First-principles data

When Ge2 La6 Si1 (Immm) is calculated with r²SCAN, the real dielectric function ε1(633 nm) is -2.7 and the imaginary part of the dielectric function at 633 nm is 24.

When CaPt2Si (Pnma) is calculated with r²SCAN, the real dielectric function ε1(633 nm) is 0.96 and the imaginary part of the dielectric function at 633 nm is 16.